First-principles data

The (10-10) surface plane of wurtzite InSb (P63mc, hexagonal) (thickness t = 16.2 Å) was studied in GGA-PBE, where its ionisation energy equals 4.5 eV. In experiments on InSb (F-43m), the ionisation energy is 4.77 eV (photothreshold).
The (11-20) surface of SrMg2N2 (P-3m1) (7.3 Å film) was studied in GGA-PBEsol, where its ionisation energy equals 2.9 eV.
Within r²SCAN, a thin film exposing the (110) face of GaAs (~10 Å thick) is found to have an ionisation energy of 5.2 eV.
A two-dimensional (2D) nanosheet of SnGeSe2S2 was studied in LAK, where its ionisation energy equals 6.4 eV.
The (0001) surface plane of Sn (P63/mmc, hexagonal) (7.7 Å thick hydrogen-passivated film) was studied in LDA, where its ionisation energy equals 4.7 eV.
Within PBEsol+D3(BJ), a two-dimensional (2D) nanosheet of Bi2O2ClBr (P21/m, monoclinic) (2 ML) is found to have an ionisation energy of 7.1 eV.
Within GGA-PBE, the (11-20) surface plane of InAl4P3As2 (R3m, rhombohedral) (thickness t = 6.0 Å) is found to have an ionisation energy of 5.4 eV.
The (100) surface plane of tetragonal HfO2 (thickness t = 3.6 Å) was studied in GGA-PBE, where its ionisation energy equals 6.1 eV.
Within r2SCAN+D3(BJ)-ATM, the (010) surface of Sc2TaNbO8 (Cmmm) (3.5 Å film) is found to have an ionisation energy of 6.7 eV.
Within GGA-PBE, the (10-10) surface plane of hexagonal GaN (thickness t = 8.4 Å) is found to have an ionisation energy of 5.7 eV. When GaN (P63mc) is measured, the ionisation energy is 7.5 eV (p-type; sum of electron affinity and band gap).
Within PBE0@PBE, the (11-20) surface plane of Al2PSb (R3m, rhombohedral) (thickness t = 16.6 Å) is found to have an ionisation energy of 5.4 eV.
The (100) surface plane of YNbO4 (P21, monoclinic) (thickness t = 15.3 Å) was studied in GGA-PBE, where its ionisation energy equals 6.9 eV.